Simulation summary

Formula	Symmetry	Case	Theory	Remark	Result
AlBIn2N4	Cm	-	GGA-PBE	without LO-TO splitting	maximum zone-center phonon frequency (no LO-TO splitting) 951 cm⁻¹
Br2CdCl2Hg	P21/m	P21/m configuration, 67% heteroatomic pairs	LDA	doubtful: it includes the strain energy of another functional's geometry	formation energy from the elements -0.94 eV/atom
TiTa2V5C4	P3m1	-1.5% biaxial strain in the (0001) plane	GGA-PBEsol	-	cell volume per atom 11.4 A^3/atom
GeSi11	Pmm2	uniaxially strained by +1% along [010]	LDA	-	reciprocal of the direction-averaged inverse hole effective mass 0.212 m_0; strain energy per atom 0.976 meV per atom; uniaxial stress (tension positive) 1.567 GPa
MgHg4Te5	I-4m2	-	GGA-PBE	-	formation energy from the elements -0.30 eV/atom
alpha-Cl2Mg	-	-	PBE+D3(BJ)	-	static dielectric constant 5.4
PTa	P-6m2	-	revPBE	-	electronic DOS in a window of about ±0.2 eV centered on the Fermi energy 0.154 states/eV per atom; Fermi-surface average of v_F 4.076 10⁵ m/s
HgLi4Rh2Si	R3m	-	LDA	-	unit-cell edge length a 4.163 Å; cell parameter along the c axis 20.84 Å; ρ_calc 7.361 g/cm³; mean nearest-neighbour (NN) spacing 2.445 Å
SnSi3	P-4m2	-	GFN1-xTB (tight binding)	-	bulk elastic modulus 80 GPa
La2O6RuSb	Fm-3m	with the lattice vectors of La2RuMnO6	LDA	-	electronic DOS in a window of about ±0.2 eV centered on the Fermi energy 0.230 states/eV per atom
AlKO6Zr2	Amm2	-	GGA-PBEsol	doubtful	reciprocal of the direction-averaged inverse hole effective mass 2.424 m_0
scheelite-type O4VY	-	-	MS2	doubtful: it includes the strain energy of another functional's geometry	formation energy from the elements -3.15 eV/atom